Calculated properties

TiSi in Pnma, interstitial N, most stable site, N next to 4 Ti and 2 Si by DFT-r2SCAN → closest N-Ti contact 1.95 Å, closest N-Si contact 2.09 Å, separation of the nitrogen atom from the closest ideal N-neighboring titanium lattice site 1.79 Å